Calculated properties

At the r²SCAN level, AlRhTi<sub>2</sub> in I4/mmm shows a total magnetic moment per atom of 0.0 μ_B/atom.
At the HSE level, tetragonal LaOCl in P4/nmm shows a total magnetic moment per atom of 0.0 μ_B/atom.
At the r²SCAN level, Co<sub>8</sub>FeHf<sub>3</sub> in R-3m shows a total magnetic moment per atom of 1.0 μ_B/atom.
According to GGA-PBEsol, Cr3Si-type Nb<sub>3</sub>Si has a total magnetic moment per atom of 0.0 μ_B/atom.
According to r2SCAN+D4, BiSb<sub>2</sub>Se<sub>2</sub> in C2/m has a total magnetic moment per atom of 0.0 μ_B/atom.
According to r²SCAN, Rh<sub>3</sub>Mg<sub>2</sub>Si in Cmmm has a total magnetic moment per atom of 0.0 μ_B/atom.
According to HSE, ordered Mg<sub>0.5</sub>Hg<sub>0.25</sub>Cd<sub>0.25</sub>S in I-42m has a total magnetic moment per atom of 0.0 μ_B/atom.
At the r²SCAN level, Ga<sub>2</sub>Ni<sub>6</sub>Y<sub>3</sub> in Im-3m shows a total magnetic moment per atom of 0.0 μ_B/atom.
According to r²SCAN, GaTi<sub>2</sub>Ge<sub>3</sub> in Amm2 has a total magnetic moment per atom of 0.0 μ_B/atom.
At the r2SCAN+rVV10 level, Th<sub>3</sub>BiTe<sub>2</sub> in P4/mmm shows a total magnetic moment per atom of 0.0 μ_B/atom.
At the HSEsol level, Mg7Cd24BeTe32 in Fmm2 shows a total magnetic moment per atom of 0.0 μ_B/atom.
According to r2SCANh, Nb<sub>12</sub>InBi<sub>3</sub>O<sub>36</sub> in Cm has a total magnetic moment per atom of 0.0 μ_B/atom.
At the r2SCAN+U level, Mn<sub>11</sub>Cu<sub>7</sub>O<sub>24</sub> in P1 shows a total magnetic moment per atom of 0.9 μ_B/atom.
According to r²SCAN, Rh<sub>9</sub>Y<sub>4</sub>Si<sub>5</sub> in R-3m has a total magnetic moment per atom of 0.0 μ_B/atom.
At the r²SCAN level, Bi<sub>5</sub>MnZr<sub>8</sub>Hf<sub>2</sub> in I422 shows a total magnetic moment per atom of 0.0 μ_B/atom.
At the r²SCAN level, Al<sub>3</sub>AgAs<sub>2</sub>Se<sub>2</sub> in P-4m2 shows a total magnetic moment per atom of 0.0 μ_B/atom.